DFT results

[ωB97X-D3(BJ)] abstraction Al(C2H5)3(g) + Cl(g) → Al(C2H4)(C2H5)2(g) + HCl(g): Hirshfeld charge of Al in the first product = 0.48 e, distance between the newly bonded Cl and H atoms in the second product = 1.28 Å, Mayer bond order (MBO) of the newly formed Cl–H bond in the second product = 0.99, Hirshfeld charge of the chlorine atom in the second product = -0.13 e